Computed values

We ran binary-encounter-Bethe (BEB) theory on G0W0 levels//ωB97X-D3(BJ) on gaseous NbF5(OH2) (name: aquapentafluoroniobium) (remark: not checked against measurements) and found that its total EI cross section (15 eV) is 0.0480 Å², its total EI cross section (20 eV) is 1.83 Å², its total EI cross section (30 eV) is 5.52 Å², its total EI cross section (50 eV) is 9.50 Å², its total EI cross section (70 eV) is 11.3 Å² and its total EI cross section (100 eV) is 12.1 Å².
When gaseous C2F5Cl (name: chloropentafluoroethane) is calculated with binary-encounter-Bethe (BEB) theory on G0W0 levels//ωB97X-D3(BJ) (remark: not checked against measurements), the total EI cross section (15 eV) is 0.291 Å², the total EI cross section (20 eV) is 1.70 Å², the total EI cross section (30 eV) is 5.16 Å², the total EI cross section (50 eV) is 9.12 Å², the total EI cross section (70 eV) is 10.7 Å² and the total EI cross section (100 eV) is 11.4 Å².
When gaseous H2SO4 (name: sulfuric acid) is calculated with binary-encounter-Bethe (BEB) theory on G0W0 levels//ωB97X-D3(BJ) (remark: not checked against measurements), the total EI cross section (15 eV) is 0.357 Å², the total EI cross section (20 eV) is 1.83 Å², the total EI cross section (30 eV) is 4.63 Å², the total EI cross section (50 eV) is 7.60 Å², the total EI cross section (70 eV) is 8.72 Å² and the total EI cross section (100 eV) is 9.07 Å².